Relaxed structures from a DFT study of these cases:
- N on O's site with added H near the interface of amorphous Al2O3 on amorphous InGa3Zn2O8
- N on O's site near the interface of amorphous Al2O3 on amorphous InGa3Zn2O8

They can include metastable forms and reference structures, such as a clean host or a free molecule. Learned potentials proposed many of the starting structures, and made any amorphous part.

A periodic cell (Al52Ga30In10NO157Zn20, charge +5), relaxed in r2SCAN:
270
Lattice="11 0 0 0 11 0 0 0 25.3497" pbc="T T T"
In 2.314 3.561 0.146
Ga 8.546 4.04 0.108
O 0.97 10.358 0.055
Ga 5.237 5.065 0.291
Zn 3.822 1.02 0.932
O 9.049 5.645 0.895
O 7.632 9.069 0.867
O 6.209 6.605 1.006
Ga 3.07 7.242 1.018
Ga 9.448 9.12 1.013
Zn 8.203 1.169 1.224
O 5.771 3.231 1.234
O 3.611 5.488 1.226
O 1.373 7.885 1.217
In 0.028 6.221 1.333
O 8.983 2.957 1.563
Zn 10.978 2.698 1.756
Zn 1.292 10.362 1.915
O 9.393 10.741 1.932
O 3.012 2.778 1.985
O 4.196 8.107 2.241
O 9.815 7.832 2.331
O 3.157 10.891 2.406
O 6.821 0.809 2.527
O 0.351 4.483 2.465
Zn 8.257 6.58 2.451
O 0.755 1.142 2.665
Ga 5.57 6.966 2.728
Ga 5.923 2.397 2.906
Zn 3.728 4.398 3.014
In 7.278 9.901 3.204
Zn 8.834 3.725 3.324
O 7.012 7.857 3.416
Ga 3.905 9.533 3.376
Ga 10.231 0.369 3.537
Ga 2.471 1.638 3.52
O 5.397 5.327 3.49
O 0.462 9.805 3.717
O 1.021 6.785 3.886
Ga 10.755 8.085 3.891
O 4.441 2.03 3.987
O 8.534 5.463 4.04
Ga 0.974 4.847 4.134
O 9.632 2.058 4.154
O 7.058 3.095 4.242
O 5.396 10.028 4.352
O 1.497 2.895 4.537
O 2.837 5.1 4.716
O 8.725 10.737 4.671
O 3.312 8.611 4.92
In 6.713 5.241 5.124
O 2.759 0.452 5.159
Ga 7.94 1.617 5.153
Zn 1.762 9.765 5.225
Zn 2.423 6.922 5.342
O 9.727 7.965 5.354
Ga 4.675 0.862 5.489
O 0.002 4.768 5.708
Zn 9.602 6.069 5.746
Zn 10.578 2.866 5.777
Ga 5.216 8.773 5.843
O 5.555 6.964 6.027
O 6.472 0.869 6.077
In 2.59 3.58 6.166
In 9.168 9.644 6.496
O 8.805 2.466 6.552
O 7.076 9.098 6.679
O 3.957 2.157 6.787
O 5.354 4.301 6.836
O 0.608 10.075 6.757
O 8.031 5.62 6.869
Zn 1.801 0.661 7.043
O 4.679 10.114 7.094
O 1.044 2.472 7.205
O 1.709 7.287 7.151
Zn 7.013 7.249 7.335
O 3.556 5.026 7.706
Ga 6.527 10.609 7.69
N 4.819 4.801 7.803
Ga 0.647 8.576 7.905
O 9.832 8.296 8.008
O 8.454 10.945 8.16
In 7.973 2.132 8.351
Ga 4.293 1.718 8.503
Zn 2.732 6.72 8.642
O 3.003 0.374 8.699
O 6.043 1.257 8.701
Zn 8.578 5.151 8.706
Ga 0.257 2.641 8.877
O 4.174 7.918 8.946
Ga 4.006 9.749 8.993
O 0 0.844 9.194
O 9.616 3.405 9.152
O 7.405 7.157 9.246
O 7.187 3.855 9.541
Ga 9.113 7.837 9.618
O 1.081 9.024 9.643
O 5.856 9.893 9.576
O 4.215 3.03 9.813
O 1.433 3.765 9.778
Ga 5.508 4.359 9.822
Ga 9.519 0.004 9.946
O 9.778 6.158 9.957
Zn 1.524 10.941 10.071
In 5.77 7.864 10.323
O 8.178 1.235 10.489
O 1.989 6.496 10.477
Zn 6.332 0.488 10.607
O 4.989 5.825 10.694
O 9.136 9.329 10.681
Ga 2.703 3.053 10.922
In 0.267 5.16 10.915
O 3.217 9.733 10.878
In 8.715 3.107 11.203
Ga 1.929 8.368 11.245
O 2.218 1.381 11.387
Ga 3.405 5.968 11.609
O 10.71 0.01 11.725
O 10.631 3.311 11.905
O 5.264 1.039 12.08
O 3.126 4.269 12.23
Zn 3.638 0.035 12.292
O 8.188 4.78 12.269
O 6.235 7.811 12.296
Ga 9.972 9.424 12.473
Zn 7.796 6.591 12.564
O 3.164 7.496 12.574
O 0.525 8.25 12.558
Ga 0.931 0.97 12.716
O 0.459 5.434 13.003
O 8.634 8.286 13.182
Ga 6.286 1.615 13.509
O 6.152 3.52 13.532
O 2.098 10.749 13.487
O 8.177 2.001 13.583
Al 10.949 3.833 13.63
Ga 6.903 8.881 13.648
Zn 4.419 4.257 13.709
Al 0.681 6.944 13.814
O 0.841 2.299 13.949
Al 7.839 4.079 13.878
O 6.594 10.627 14.056
O 9.889 10.379 14.248
Al 3.57 7.445 14.319
O 4.673 6.077 14.418
O 9.468 3.919 14.616
O 7.621 5.776 14.694
Ga 9.252 1.047 14.84
O 2.094 6.569 14.86
O 10.449 7.306 14.99
O 3.502 9.106 14.988
O 6.276 7.981 15.166
Al 2.211 10.39 15.211
O 5.557 1.643 15.314
O 3.406 3.727 15.357
Al 10.16 9.066 15.447
O 0.733 4.125 15.636
Al 6 6.194 15.58
Al 6.391 0.165 15.738
Al 8.926 6.636 15.7
Al 1.232 2.331 15.761
Al 2.261 5.039 15.77
O 2.363 1.005 15.955
O 0.745 9.653 16.007
O 10.455 1.885 16.128
O 8.083 0.444 16.186
Al 4.821 3.027 16.21
O 8.685 8.409 16.178
Al 9.904 3.679 16.404
O 5.906 4.461 16.432
Al 4.194 9.119 16.647
O 5.769 9.885 16.723
Al 7.004 8.494 16.757
O 9.22 5.319 16.873
O 8.198 3.035 17.026
O 4.218 7.425 16.976
O 7.037 6.592 17.145
Al 7.473 4.649 17.315
O 2.979 10.133 17.379
O 2.399 5.342 17.492
Al 8.159 1.411 17.674
O 4.375 2.177 17.673
O 1.628 2.598 17.722
Al 2.821 1.048 17.823
Al 1.178 9.623 17.77
Al 2.979 6.922 18.099
O 1.521 7.921 18.175
O 10.525 3.629 18.298
O 6.657 0.79 18.392
Al 1.362 4.321 18.543
O 7.203 8.733 18.5
O 10.471 9.253 18.485
O 1.146 0.267 18.582
Al 0.119 1.869 18.593
O 9.524 0.974 18.709
Al 7.502 7.002 18.915
O 7.714 4.834 19.076
O 9.239 6.885 19.138
Al 10.938 7.583 19.096
Al 5.209 1.694 19.188
Al 9.624 5.081 19.16
O 0.405 5.732 19.294
Al 6.566 10.2 19.377
O 3.57 0.904 19.587
Al 9.627 10.375 19.552
O 3.672 6.813 19.7
O 4.989 9.384 19.756
O 6.181 6.539 19.997
O 2.355 4.162 20.053
O 6.026 3.021 20.172
O 0.797 1.964 20.313
O 8.076 10.184 20.381
Al 1.282 0.233 20.474
Al 6.335 4.815 20.452
O 5.791 0.551 20.665
Al 5.087 7.833 20.655
Al 4.089 10.57 20.748
Al 3.178 5.565 20.805
O 0.325 7.782 20.796
O 2.383 9.879 20.796
O 9.823 4.719 20.913
O 10.697 10.591 20.912
Al 1.681 3.08 21.298
Al 0.246 5.98 21.32
Al 6.578 1.898 21.495
O 4.648 4.854 21.526
Al 1.929 8.215 21.625
O 1.972 6.321 21.796
O 6.393 8.378 21.824
O 8.291 2.188 21.988
O 7.324 4.882 21.98
O 3.805 8.063 21.966
Al 7.695 9.472 21.966
Al 8.837 3.914 22.102
O 3.127 2.49 22.176
O 0.847 4.037 22.434
O 9.266 9.023 22.628
Al 10.765 10.132 22.603
O 4.228 10.85 22.649
O 1.301 0.561 22.72
Al 4.409 3.574 22.719
O 5.774 2.482 22.953
O 10.472 6.276 22.98
O 7.212 10.892 23.042
Al 2.964 0.976 23.106
O 1.016 8.906 23.071
Al 6.841 5.771 23.421
Al 8.494 1.121 23.455
Al 9.512 7.581 23.595
Al 4.38 7.872 23.591
O 10.045 0.38 23.766
O 9.421 4.006 23.788
Al 0.047 4.753 23.762
Al 5.591 10.662 23.831
O 5.268 6.374 23.948
O 7.846 7.101 24.043
O 5.524 8.991 24.435
Al 0.725 0.923 24.495
O 4.22 3.813 24.481
O 6.833 4.417 24.658
O 2.977 7.993 24.671
O 2.621 1.386 24.768
O 7.781 1.941 24.833
Al 6.036 2.542 24.832
Al 1.22 8.669 24.833
O 10.354 8.207 25.028
O 5.326 0.877 25.081
O 1.052 5.215 25.109
O 0.403 2.516 25.219
Al 6.739 7.93 25.236

A periodic cell (Al52Ga30In10NO157Zn20, charge +3), relaxed in r2SCAN:
270
Lattice="11 0 0 0 11 0 0 0 25.3497" pbc="T T T"
O 1.006 10.381 0.033
Ga 8.584 4.042 0.141
In 2.344 3.591 0.174
Ga 5.283 5.034 0.392
O 7.639 9.089 0.845
Zn 3.846 1.012 0.911
O 9.119 5.636 0.912
Ga 3.103 7.242 1.046
Ga 9.45 9.106 1.044
O 6.212 6.597 1.071
Zn 8.226 1.164 1.222
O 5.795 3.216 1.224
O 3.59 5.461 1.204
O 1.397 7.894 1.221
In 0.095 6.203 1.45
O 9.006 2.945 1.59
Zn 10.998 2.674 1.75
Zn 1.296 10.389 1.912
O 9.43 10.754 1.917
O 3.039 2.754 1.981
O 9.808 7.814 2.343
O 4.213 8.049 2.305
O 3.184 10.817 2.262
O 6.756 0.769 2.404
O 0.45 4.42 2.482
Zn 8.25 6.535 2.466
O 0.782 1.153 2.696
Ga 5.92 2.364 2.897
Ga 5.588 6.936 2.881
Zn 3.701 4.399 3.015
In 7.222 9.906 3.149
Zn 8.849 3.676 3.392
O 5.436 5.202 3.396
O 7.063 7.882 3.379
Ga 3.855 9.545 3.36
Ga 10.24 0.341 3.557
Ga 2.477 1.688 3.552
O 0.426 9.794 3.713
O 0.977 6.754 3.823
Ga 10.738 8.071 3.919
O 4.466 2.062 4.013
O 8.386 5.402 4.044
O 9.686 2.009 4.201
O 7.101 2.966 4.212
Ga 0.988 4.811 4.194
O 5.366 10.048 4.316
O 1.621 2.944 4.656
O 2.849 5.166 4.667
O 8.662 10.697 4.654
O 2.788 0.383 4.944
O 3.231 8.647 4.879
Ga 7.959 1.546 5.185
In 6.562 5.023 5.191
Zn 2.435 6.944 5.338
Zn 1.718 9.79 5.25
O 9.697 7.93 5.366
Ga 4.658 0.781 5.464
O 10.845 4.768 5.624
Zn 9.423 6.032 5.714
O 5.396 7.003 5.66
Zn 10.643 2.848 5.827
Ga 5.137 8.801 5.814
O 6.455 0.839 6.084
In 2.894 3.706 6.224
In 8.914 9.5 6.468
O 8.806 2.452 6.552
O 5.347 4.14 6.716
O 3.738 1.9 6.791
O 6.887 8.982 6.782
O 0.705 10.222 6.798
O 7.897 5.654 6.886
Zn 1.899 0.785 7.007
O 4.569 10.178 7.023
O 1.636 7.386 7.097
O 1.071 2.568 7.23
Zn 6.441 6.968 7.382
O 3.545 5.134 7.676
N 5.022 5.085 7.718
Ga 6.408 10.591 7.702
Ga 0.659 8.709 7.892
O 9.841 8.448 8.048
O 8.331 10.944 8.08
In 7.824 2.244 8.281
Ga 4.223 1.722 8.523
Zn 2.757 6.702 8.497
O 5.976 1.283 8.678
Zn 8.473 5.229 8.693
O 2.955 0.372 8.845
Ga 0.188 2.694 8.834
O 4.183 7.954 8.798
Ga 3.905 9.757 9.029
O 9.562 3.507 9.093
O 10.848 0.911 9.185
O 7.286 7.204 9.219
Ga 5.371 4.452 9.511
O 7.112 3.893 9.552
Ga 8.985 7.89 9.557
O 1.205 9.121 9.62
O 5.791 9.935 9.557
Ga 9.334 0.017 9.74
O 4.158 3.037 9.795
O 1.369 3.742 9.833
O 9.656 6.23 10.012
Zn 1.328 0.035 10.099
In 5.647 7.901 10.334
O 8.108 1.279 10.433
O 1.958 6.518 10.398
Zn 6.266 0.544 10.58
O 4.942 5.834 10.644
O 9.113 9.397 10.634
In 0.214 5.199 10.847
Ga 2.684 3.024 10.919
O 3.41 9.531 10.97
In 8.617 3.195 11.086
Ga 1.94 8.351 11.21
O 2.24 1.341 11.42
Ga 3.352 5.918 11.525
O 10.841 10.979 11.746
O 10.521 3.332 11.838
O 5.262 1.035 12.115
O 3.106 4.245 12.23
O 8.163 4.795 12.298
O 6.219 7.818 12.29
Zn 3.658 10.969 12.271
Zn 7.797 6.613 12.442
Ga 9.989 9.439 12.408
O 0.522 8.239 12.509
O 3.049 7.367 12.61
Ga 0.994 0.932 12.789
O 0.482 5.41 12.957
O 8.643 8.292 13.12
Ga 6.287 1.62 13.529
Al 10.892 3.817 13.51
O 6.148 3.52 13.604
Ga 6.919 8.868 13.638
O 2.174 10.751 13.566
O 8.17 2.016 13.659
Zn 4.414 4.277 13.678
Al 0.742 6.924 13.753
O 0.848 2.349 13.933
Al 7.85 4.074 13.898
O 6.624 10.613 14.071
O 9.9 10.373 14.236
Al 3.561 7.399 14.313
O 4.694 6.072 14.454
O 9.511 3.958 14.613
O 7.641 5.746 14.75
Ga 9.26 1.028 14.848
O 2.09 6.543 14.901
O 10.486 7.295 14.921
O 3.531 9.052 14.999
O 6.325 7.973 15.177
O 5.565 1.619 15.342
Al 2.265 10.377 15.289
O 3.419 3.727 15.365
Al 10.198 9.045 15.405
Al 6.03 6.188 15.6
Al 6.419 0.15 15.748
Al 8.99 6.605 15.661
Al 1.231 2.346 15.753
O 0.752 4.121 15.767
Al 2.276 5.027 15.81
O 2.356 1.027 15.983
O 0.756 9.645 16.029
O 10.466 1.881 16.118
O 8.11 0.421 16.21
Al 4.842 3.032 16.207
O 8.745 8.371 16.174
Al 9.95 3.691 16.403
O 5.923 4.459 16.47
Al 4.237 9.091 16.645
O 5.803 9.87 16.739
Al 7.061 8.48 16.757
O 9.262 5.33 16.894
O 8.232 3.044 17.026
O 4.262 7.418 17.03
O 7.047 6.593 17.182
Al 7.505 4.66 17.32
O 2.995 10.132 17.324
O 2.447 5.339 17.533
Al 8.197 1.419 17.674
O 4.394 2.19 17.681
Al 2.831 1.07 17.843
O 1.651 2.592 17.783
Al 1.188 9.627 17.795
Al 3.009 6.924 18.128
O 1.553 7.929 18.207
O 10.54 3.618 18.337
O 6.691 0.801 18.398
O 7.256 8.748 18.502
O 10.493 9.245 18.515
O 1.18 0.257 18.632
Al 0.152 1.867 18.639
Al 1.382 4.318 18.556
O 9.553 0.972 18.724
Al 7.531 7.012 18.925
O 7.744 4.829 19.09
Al 10.964 7.578 19.122
Al 5.24 1.702 19.184
Al 9.65 5.08 19.175
O 9.262 6.886 19.171
O 0.427 5.734 19.304
Al 6.599 10.207 19.376
O 3.615 0.899 19.585
Al 9.652 10.374 19.566
O 3.695 6.823 19.732
O 5.025 9.382 19.763
O 6.212 6.549 20.009
O 2.369 4.17 20.079
O 6.05 3.033 20.173
O 0.809 1.968 20.355
O 8.101 10.184 20.395
Al 6.367 4.825 20.462
Al 1.295 0.24 20.577
O 5.828 0.557 20.665
Al 5.111 7.834 20.674
Al 4.117 10.569 20.746
Al 3.2 5.567 20.826
O 0.351 7.775 20.824
O 2.413 9.87 20.8
O 9.845 4.729 20.934
O 10.704 10.574 20.943
Al 1.702 3.091 21.327
Al 0.27 5.974 21.362
Al 6.605 1.91 21.492
O 4.68 4.873 21.536
Al 1.961 8.217 21.641
O 2 6.325 21.823
O 6.412 8.38 21.837
O 8.319 2.194 21.984
O 7.345 4.892 22.002
O 3.832 8.068 21.988
Al 7.713 9.465 21.974
Al 8.858 3.923 22.121
O 3.173 2.524 22.177
O 0.865 4.059 22.454
O 9.27 8.981 22.64
Al 10.745 10.071 22.62
O 4.269 10.858 22.636
O 1.373 0.594 22.66
Al 4.449 3.603 22.74
O 5.813 2.506 22.946
O 10.489 6.273 23.016
O 7.248 10.888 23.045
Al 3.028 1.006 23.099
O 1.047 8.914 23.084
Al 8.529 1.124 23.45
Al 6.856 5.763 23.459
Al 9.518 7.561 23.65
Al 4.398 7.867 23.616
O 10.09 0.383 23.728
O 9.44 3.999 23.804
Al 0.064 4.747 23.807
Al 5.624 10.654 23.831
O 5.297 6.385 23.975
O 7.857 7.088 24.087
O 5.54 8.992 24.449
Al 0.773 0.934 24.466
O 4.264 3.817 24.495
O 2.643 1.411 24.744
O 6.871 4.418 24.688
O 2.999 7.993 24.691
O 7.813 1.937 24.826
Al 6.066 2.548 24.828
Al 1.242 8.677 24.857
O 5.339 0.893 25.04
O 10.37 8.253 25.034
O 1.061 5.225 25.145
O 0.425 2.522 25.199
Al 6.729 7.908 25.279

A periodic cell (Al52Ga30In10NO157Zn20, charge +4, net moment 1 μB), relaxed in r2SCAN:
270
Lattice="11 0 0 0 11 0 0 0 25.3497" pbc="T T T"
Ga 8.553 4.051 0.124
O 0.975 10.366 0.051
In 2.313 3.579 0.169
Ga 5.242 5.06 0.31
O 7.64 9.088 0.842
Zn 3.828 1.028 0.928
O 9.064 5.649 0.914
O 6.2 6.611 1.011
Ga 3.079 7.251 1.032
Ga 9.449 9.121 1.022
Zn 8.212 1.169 1.223
O 5.776 3.229 1.229
O 3.6 5.486 1.215
O 1.379 7.895 1.22
In 0.047 6.223 1.372
O 8.981 2.962 1.575
Zn 10.973 2.697 1.767
Zn 1.297 10.372 1.917
O 9.41 10.751 1.929
O 3.029 2.775 1.985
O 9.81 7.833 2.335
O 4.202 8.101 2.261
O 3.168 10.875 2.36
O 6.795 0.79 2.477
O 0.408 4.468 2.458
Zn 8.259 6.571 2.483
O 0.77 1.153 2.673
Ga 5.58 6.963 2.756
Ga 5.921 2.382 2.9
Zn 3.726 4.407 3.016
In 7.269 9.916 3.213
Zn 8.812 3.719 3.352
O 7.021 7.883 3.395
Ga 3.888 9.546 3.379
Ga 10.242 0.373 3.543
Ga 2.481 1.648 3.534
O 5.411 5.305 3.467
O 0.454 9.808 3.715
O 1.002 6.783 3.86
Ga 10.747 8.09 3.9
O 4.452 2.029 3.992
Ga 0.987 4.834 4.149
O 8.453 5.447 4.062
O 9.659 2.062 4.156
O 7.066 3.047 4.228
O 5.385 10.049 4.354
O 1.554 2.911 4.583
O 2.841 5.13 4.686
O 8.722 10.745 4.67
O 3.298 8.617 4.909
O 2.77 0.401 5.067
Ga 7.954 1.606 5.163
In 6.625 5.166 5.194
Zn 1.741 9.749 5.244
Zn 2.418 6.929 5.332
O 9.709 7.976 5.353
Ga 4.686 0.825 5.473
O 10.952 4.78 5.67
Zn 9.547 6.07 5.721
Zn 10.616 2.865 5.791
Ga 5.196 8.787 5.844
O 5.539 6.997 5.973
O 6.479 0.868 6.084
In 2.702 3.63 6.197
O 8.824 2.459 6.547
In 9.158 9.647 6.511
O 5.31 4.206 6.681
O 7.073 9.106 6.688
O 3.839 1.996 6.786
O 0.627 10.125 6.775
O 8.016 5.633 6.882
Zn 1.891 0.715 6.993
O 1.711 7.34 7.129
O 4.67 10.121 7.09
O 1.061 2.498 7.203
Zn 6.964 7.241 7.32
N 4.88 4.839 7.728
O 3.507 4.99 7.704
Ga 6.519 10.609 7.699
Ga 0.668 8.616 7.915
O 9.853 8.314 8.016
O 8.447 10.956 8.17
In 7.955 2.152 8.331
Ga 4.285 1.709 8.507
Zn 2.791 6.657 8.547
O 2.999 0.357 8.737
O 6.038 1.258 8.696
Zn 8.574 5.173 8.693
Ga 0.257 2.646 8.858
O 4.156 7.926 8.946
Ga 3.995 9.75 9.012
O 9.619 3.432 9.121
O 10.978 0.865 9.221
O 7.399 7.189 9.23
O 7.178 3.871 9.514
Ga 5.458 4.394 9.601
Ga 9.106 7.856 9.61
O 5.847 9.898 9.584
O 1.063 9.051 9.663
O 4.22 3.004 9.816
O 1.426 3.749 9.796
Ga 9.498 0.028 9.958
O 9.742 6.17 9.997
Zn 1.507 10.958 10.07
In 5.756 7.854 10.314
O 1.988 6.498 10.427
O 8.161 1.261 10.497
Zn 6.319 0.507 10.605
O 4.999 5.804 10.634
O 9.126 9.344 10.686
Ga 2.719 3.04 10.914
In 0.277 5.166 10.888
O 3.228 9.71 10.903
In 8.673 3.174 11.133
Ga 1.931 8.35 11.221
O 2.218 1.375 11.403
Ga 3.414 5.95 11.536
O 10.698 0.015 11.749
O 10.582 3.317 11.877
O 5.263 1.025 12.102
O 3.12 4.274 12.217
Zn 3.631 0.023 12.296
O 8.162 4.775 12.297
O 6.228 7.803 12.293
Zn 7.789 6.586 12.541
Ga 9.973 9.417 12.469
O 3.159 7.453 12.55
O 0.529 8.243 12.553
Ga 0.93 0.968 12.726
O 0.456 5.423 12.988
O 8.634 8.271 13.181
Ga 6.278 1.612 13.525
O 2.094 10.756 13.51
O 8.161 2.009 13.649
O 6.136 3.512 13.582
Al 10.913 3.826 13.579
Ga 6.903 8.867 13.647
Zn 4.406 4.267 13.688
Al 0.683 6.931 13.798
O 0.834 2.323 13.941
Al 7.834 4.055 13.898
O 6.607 10.613 14.068
Al 3.563 7.428 14.288
O 9.879 10.365 14.259
O 4.671 6.072 14.435
O 9.481 3.939 14.622
O 7.617 5.754 14.726
Ga 9.249 1.031 14.857
O 2.091 6.56 14.855
O 10.455 7.292 14.982
O 3.501 9.084 14.979
O 6.285 7.972 15.174
Al 2.215 10.384 15.229
O 5.548 1.62 15.332
O 3.401 3.721 15.356
Al 10.162 9.049 15.444
Al 5.998 6.186 15.593
Al 6.399 0.151 15.746
O 0.735 4.127 15.691
Al 8.937 6.617 15.694
Al 1.23 2.341 15.753
Al 2.263 5.037 15.777
O 2.353 1.01 15.96
O 0.742 9.643 16.014
O 10.458 1.882 16.13
O 8.088 0.425 16.209
Al 4.82 3.023 16.205
O 8.696 8.386 16.188
Al 9.92 3.684 16.405
O 5.899 4.455 16.454
Al 4.2 9.105 16.634
O 5.772 9.874 16.731
Al 7.012 8.481 16.763
O 9.228 5.319 16.894
O 8.204 3.035 17.028
O 4.231 7.423 16.998
O 7.03 6.587 17.165
Al 7.474 4.647 17.32
O 2.979 10.13 17.353
O 2.413 5.342 17.501
Al 8.164 1.412 17.68
O 4.374 2.178 17.676
O 1.633 2.593 17.741
Al 2.82 1.052 17.823
Al 1.179 9.62 17.774
Al 2.987 6.923 18.109
O 1.528 7.921 18.186
O 10.527 3.622 18.312
O 6.66 0.792 18.399
Al 1.365 4.319 18.541
O 7.212 8.734 18.507
O 10.473 9.249 18.493
O 1.152 0.26 18.591
Al 0.125 1.867 18.601
O 9.529 0.973 18.716
Al 7.505 7.001 18.923
O 7.716 4.829 19.084
Al 10.941 7.58 19.103
Al 5.21 1.694 19.188
Al 9.626 5.08 19.159
O 9.24 6.885 19.154
O 0.406 5.732 19.292
Al 6.57 10.199 19.38
O 3.575 0.899 19.587
Al 9.632 10.374 19.556
O 3.674 6.815 19.712
O 4.993 9.383 19.76
O 6.183 6.539 20.005
O 2.352 4.164 20.06
O 6.027 3.021 20.173
O 0.799 1.961 20.323
O 8.081 10.188 20.385
Al 1.286 0.231 20.489
Al 6.338 4.814 20.456
O 5.793 0.552 20.669
Al 5.091 7.834 20.662
Al 3.179 5.563 20.81
O 0.331 7.778 20.803
O 2.389 9.874 20.798
Al 4.093 10.569 20.75
O 9.825 4.721 20.916
O 10.7 10.585 20.918
Al 1.68 3.082 21.305
Al 0.247 5.977 21.329
Al 6.58 1.9 21.497
O 4.649 4.853 21.527
Al 1.934 8.213 21.631
O 1.975 6.319 21.805
O 6.4 8.383 21.822
O 8.294 2.191 21.989
O 7.325 4.883 21.986
O 3.81 8.064 21.974
Al 7.701 9.474 21.969
Al 8.84 3.918 22.108
O 3.13 2.496 22.178
O 0.841 4.041 22.437
O 9.27 9.022 22.634
Al 10.768 10.129 22.611
O 4.232 10.853 22.648
O 1.311 0.564 22.712
Al 4.411 3.58 22.728
O 5.779 2.491 22.952
O 10.471 6.277 22.986
O 7.216 10.895 23.041
Al 2.972 0.983 23.109
O 1.023 8.907 23.075
Al 6.843 5.769 23.43
Al 8.499 1.124 23.456
Al 9.515 7.582 23.608
Al 4.381 7.867 23.6
O 10.053 0.388 23.76
O 9.42 4.011 23.796
Al 0.047 4.755 23.774
Al 5.595 10.661 23.83
O 5.269 6.371 23.943
O 7.848 7.099 24.049
O 5.527 8.99 24.433
Al 0.734 0.932 24.498
O 4.222 3.816 24.486
O 6.841 4.421 24.667
O 2.981 7.995 24.678
O 2.619 1.397 24.764
O 7.787 1.941 24.833
Al 6.043 2.544 24.833
Al 1.223 8.673 24.842
O 10.36 8.217 25.031
O 5.324 0.884 25.066
O 1.049 5.227 25.115
O 0.403 2.524 25.222
Al 6.742 7.932 25.245
